DFT results

Zn2SnO4 (P4122) containing 7.7×10²⁰ cm⁻³ substitutional Ti on Zn sites (3.12% site fraction), ordered array of neutral impurities, 6 nearest-neighbor O, pure host's r2SCAN lattice, spin-orbit coupling neglected
functional: TASK on r2SCAN geometries
remark: not checked against measurements
lowest min.-spin Ti d-level centroid in the CB, E − E_VBM: 5.06 eV
lower edge of the lowest minority-spin Ti d band in the conduction band relative to the VBM: 4.85 eV
maximum energy of the lowest minority-spin Ti d-like conduction-band resonance above E_VBM: 5.42 eV
fractional occupation of the lowest minority-spin Ti d level in the CB: 0.0 %
titanium share of the lowest minority-spin Ti d band in the conduction band: 65 %